{"formula": "C6H16ClN", "sg": "P31c, No. 159", "xc": "r2SCAN+rVV10", "electrons per atom (filled shells, C 2p)": 3.1, "band centre from the valence band top (filled shells, C 2p) [eV]": -4.44, "electrons per atom (filled shells, H 1s)": 0.7, "band centre from the valence band top (filled shells, H 1s) [eV]": -4.82, "electrons per atom (filled shells, N 2p)": 3.4, "band centre from the valence band top (filled shells, N 2p) [eV]": -6.80}
{"formula": "B2MgO6Sr2", "sg": "R-3m, No. 166", "xc": "r²SCAN", "electrons per atom (filled shells, B 2p)": 1.0, "band centre from the valence band top (filled shells, B 2p) [eV]": -4.54, "electrons per atom (filled shells, O 2p)": 5.2, "band centre from the valence band top (filled shells, O 2p) [eV]": -2.79}
{"formula": "Bi2CeLi2Na", "sg": "P-3m1, No. 164", "xc": "r2SCAN+rVV10", "electrons per atom (filled shells, Ce 5d)": 1.9, "electrons per atom (filled shells, Ce 4f)": 1.2, "band centre from the valence band top (filled shells, Ce 4f) [eV]": -0.26, "electrons per atom (filled shells, Bi 6s)": 1.7, "band centre from the valence band top (filled shells, Bi 6s) [eV]": -10.36, "electrons per atom (filled shells, Bi 6p)": 4.3}
{"formula": "NiPrSb2", "sg": "P4/nmm, No. 129", "xc": "r²SCAN", "electrons per atom (filled shells, Pr 5d)": 2.3, "band centre from the Fermi level (filled shells, Pr 5d) [eV]": -2.56, "electrons per atom (filled shells, Ni 3d)": 9.0, "band centre from the Fermi level (filled shells, Ni 3d) [eV]": -1.73, "electrons per atom (filled shells, Sb 5s)": 1.6, "band centre from the Fermi level (filled shells, Sb 5s) [eV]": -9.63}
{"formula": "BaGa2IrRh", "sg": "P4/nmm, No. 129", "xc": "r²SCAN", "electrons per atom (filled shells, Ga 4s)": 1.3, "band centre from the Fermi level (filled shells, Ga 4s) [eV]": -6.60, "electrons per atom (filled shells, Ga 4p)": 2.1, "band centre from the Fermi level (filled shells, Ga 4p) [eV]": -3.15}
{"formula": "Au2Hf2Mg", "sg": "P4/mbm, No. 127", "xc": "r²SCAN", "electrons per atom (filled shells, Hf 5d)": 3.2, "band centre from the Fermi level (filled shells, Hf 5d) [eV]": -2.51, "electrons per atom (filled shells, Au 5d)": 9.4, "band centre from the Fermi level (filled shells, Au 5d) [eV]": -5.82}
{"formula": "NiCo2PdTe6", "sg": "R3", "xc": "r²SCAN", "electrons per atom (filled shells, Ni 3d)": 8.8, "band centre from the Fermi level (filled shells, Ni 3d) [eV]": -2.39, "electrons per atom (filled shells, Co 3d)": 7.9, "band centre from the Fermi level (filled shells, Co 3d) [eV]": -1.81, "electrons per atom (filled shells, Pd 4d)": 9.2, "band centre from the Fermi level (filled shells, Pd 4d) [eV]": -3.75}
{"formula": "AgF6GaPd", "sg": "P42nm, No. 102", "xc": "r²SCAN", "electrons per atom (filled shells, Ga 4p)": 0.5, "band centre from the valence band top (filled shells, Ga 4p) [eV]": -5.86, "electrons per atom (filled shells, F 2p)": 5.6, "band centre from the valence band top (filled shells, F 2p) [eV]": -4.56}
{"formula": "ScRh3In2", "sg": "P-3m1", "xc": "r²SCAN", "electrons per atom (filled shells, In 5p)": 2.1, "band centre from the Fermi level (filled shells, In 5p) [eV]": -3.84}
{"formula": "PuPtH6", "sg": "R-3m", "xc": "r²SCAN", "electrons per atom (filled shells, Pu 6d)": 1.8, "band centre from the Fermi level (filled shells, Pu 6d) [eV]": -5.67, "electrons per atom (filled shells, Pu 5f)": 5.7, "band centre from the Fermi level (filled shells, Pu 5f) [eV]": -0.68, "electrons per atom (filled shells, Pt 5d)": 8.7, "band centre from the Fermi level (filled shells, Pt 5d) [eV]": -6.00}
{"formula": "Cs2RbGe2Cl7", "sg": "C2/m", "xc": "r2SCAN+rVV10", "electrons per atom (filled shells, Ge 4p)": 1.6, "electrons per atom (filled shells, Cl 3p)": 5.5, "band centre from the valence band top (filled shells, Cl 3p) [eV]": -3.35}
{"formula": "AlAu3Ba2Ga4", "sg": "P-4m2, No. 115", "xc": "r²SCAN", "electrons per atom (filled shells, Ba 5p)": 5.9, "band centre from the Fermi level (filled shells, Ba 5p) [eV]": -13.38, "electrons per atom (filled shells, Au 5d)": 9.6, "band centre from the Fermi level (filled shells, Au 5d) [eV]": -4.91, "electrons per atom (filled shells, Ga 4s)": 1.4, "band centre from the Fermi level (filled shells, Ga 4s) [eV]": -6.10}
{"formula": "BaO3Ti", "sg": "Amm2, No. 38", "xc": "r²SCAN", "electrons per atom (filled shells, Ba 5p)": 5.9, "band centre from the valence band top (filled shells, Ba 5p) [eV]": -10.10, "electrons per atom (filled shells, Ti 3d)": 2.0, "band centre from the valence band top (filled shells, Ti 3d) [eV]": -2.88, "electrons per atom (filled shells, O 2p)": 5.1, "band centre from the valence band top (filled shells, O 2p) [eV]": -2.01}
{"formula": "BiCu2GdO2S2", "sg": "P4mm, No. 99", "xc": "r²SCAN", "electrons per atom (filled shells, Bi 6p)": 1.4, "band centre from the valence band top (filled shells, Bi 6p) [eV]": -5.13, "electrons per atom (filled shells, Cu 3d)": 9.8, "band centre from the valence band top (filled shells, Cu 3d) [eV]": -2.00, "electrons per atom (filled shells, O 2p)": 4.9, "band centre from the valence band top (filled shells, O 2p) [eV]": -4.23}
{"formula": "C12H8Br2CuN2O5", "sg": "P-1", "xc": "r2SCAN+rVV10", "electrons per atom (filled shells, C 2p)": 2.6, "band centre from the valence band top (filled shells, C 2p) [eV]": -5.50, "electrons per atom (filled shells, O 2p)": 4.8, "band centre from the valence band top (filled shells, O 2p) [eV]": -3.56, "electrons per atom (filled shells, Br 4p)": 5.0, "band centre from the valence band top (filled shells, Br 4p) [eV]": -2.74}
{"formula": "C12H8ClNO2S2", "sg": "P-1, No. 2", "xc": "r2SCAN+rVV10", "electrons per atom (filled shells, N 2p)": 1.8, "band centre from the valence band top (filled shells, N 2p) [eV]": -8.54, "electrons per atom (filled shells, S 3p)": 3.8, "band centre from the valence band top (filled shells, S 3p) [eV]": -3.25, "electrons per atom (filled shells, Cl 3p)": 5.1, "band centre from the valence band top (filled shells, Cl 3p) [eV]": -3.45}
{"formula": "PSbTiZr", "sg": "P63mc, No. 186", "xc": "r²SCAN", "electrons per atom (filled shells, Zr 4d)": 3.2, "band centre from the Fermi level (filled shells, Zr 4d) [eV]": -2.71, "electrons per atom (filled shells, Ti 3d)": 3.0, "band centre from the Fermi level (filled shells, Ti 3d) [eV]": -2.20, "electrons per atom (filled shells, Sb 5s)": 1.6, "band centre from the Fermi level (filled shells, Sb 5s) [eV]": -9.65}
{"formula": "CoPdScSn", "sg": "F-43m, No. 216", "xc": "r²SCAN", "electrons per atom (filled shells, Sc 3d)": 2.0, "band centre from the Fermi level (filled shells, Sc 3d) [eV]": -2.40, "electrons per atom (filled shells, Co 3d)": 7.8, "band centre from the Fermi level (filled shells, Co 3d) [eV]": -2.40, "electrons per atom (filled shells, Pd 4d)": 9.3, "band centre from the Fermi level (filled shells, Pd 4d) [eV]": -3.86}
{"formula": "BiRuSc4", "sg": "C2/c, No. 15", "xc": "r²SCAN", "electrons per atom (filled shells, Sc 3d)": 1.8, "band centre from the Fermi level (filled shells, Sc 3d) [eV]": -1.63, "electrons per atom (filled shells, Ru 4d)": 7.5, "band centre from the Fermi level (filled shells, Ru 4d) [eV]": -2.53, "electrons per atom (filled shells, Bi 6s)": 1.7, "band centre from the Fermi level (filled shells, Bi 6s) [eV]": -11.49}
{"formula": "InY5Zn2", "sg": "I4/mcm, No. 140", "xc": "r²SCAN", "electrons per atom (filled shells, In 5p)": 2.8, "band centre from the Fermi level (filled shells, In 5p) [eV]": -1.44}
{"formula": "BrF5O3Te", "sg": "P21/c, No. 14", "xc": "r2SCAN+rVV10", "electrons per atom (filled shells, O 2p)": 4.6, "band centre from the valence band top (filled shells, O 2p) [eV]": -1.92, "electrons per atom (filled shells, F 2p)": 5.5, "band centre from the valence band top (filled shells, F 2p) [eV]": -3.32}
{"formula": "Ba6Br3IPt2", "sg": "C2/m, No. 12", "xc": "r2SCAN+rVV10", "electrons per atom (filled shells, Ba 5p)": 5.9, "band centre from the Fermi level (filled shells, Ba 5p) [eV]": -14.60, "electrons per atom (filled shells, Pt 5d)": 9.5, "band centre from the Fermi level (filled shells, Pt 5d) [eV]": -3.14, "electrons per atom (filled shells, I 5p)": 5.7, "band centre from the Fermi level (filled shells, I 5p) [eV]": -5.55}
{"formula": "Mn2V3", "sg": "P4/mmm, No. 123", "xc": "r²SCAN", "electrons per atom (filled shells, V 3d)": 3.9, "band centre from the Fermi level (filled shells, V 3d) [eV]": -1.78, "electrons per atom (filled shells, Mn 3d)": 5.8, "band centre from the Fermi level (filled shells, Mn 3d) [eV]": -2.40}
{"formula": "Rb5I4Cl", "sg": "Immm", "xc": "r2SCAN+rVV10", "electrons per atom (filled shells, Rb 4p)": 6.0, "band centre from the valence band top (filled shells, Rb 4p) [eV]": -9.39, "electrons per atom (filled shells, I 5p)": 5.7, "band centre from the valence band top (filled shells, I 5p) [eV]": -0.49, "electrons per atom (filled shells, Cl 3p)": 5.8, "band centre from the valence band top (filled shells, Cl 3p) [eV]": -1.25}